Simulation summary

Within PET-MAD-S 1.6 (machine-learned potential), CdTe (-3% uniaxial strain along [111]) is found to have a lowest ω_opt(Γ) (< 0 if imaginary) of 137.0 cm⁻¹.
SiGe [Ama2] (+2% uniaxial strain along [010], other dimensions held) was studied in MACE-MPA-0 (machine-learned potential), where its lowest ω_opt(Γ) (< 0 if imaginary) equals 83.93 cm⁻¹.
Within rev-vdW-DF2, InBNP [P-6m2] is found to have a lowest ω_opt(Γ) (< 0 if imaginary) of -426.9 cm⁻¹.
Within PET-MAD-S 1.6 (machine-learned potential), Sc3Ga3AlN7 [Cm] is found to have a lowest ω_opt(Γ) (< 0 if imaginary) of 82.31 cm⁻¹.
Within LDA, LiH [Fm-3m] (+3% uniaxial strain along [110], other dimensions held) is found to have a lowest ω_opt(Γ) (< 0 if imaginary) of 603.2 cm⁻¹.
Within PBEsol, LaB2 [I4/mmm] is found to have a lowest ω_opt(Γ) (< 0 if imaginary) of 159.6 cm⁻¹.
Within PBEsol, Rb2AuCuO2 [C2/m] (on the lattice of Cs2AuCuO2) is found to have a lowest ω_opt(Γ) (< 0 if imaginary) of 32.70 cm⁻¹.
Ta2MnFe [P4/mmm] was studied in MACE-MPA-0 (machine-learned potential), where its lowest ω_opt(Γ) (< 0 if imaginary) equals 97.44 cm⁻¹.